Computed values

WC run on LuInTeSe in Cm (remark: doubtful: it includes the strain energy of another functional's geometry) finished: energy of mixing ΔE_mix (reference states: LuInSe2 and LuInTe2, both in space group R3m) = 22.00 meV/atom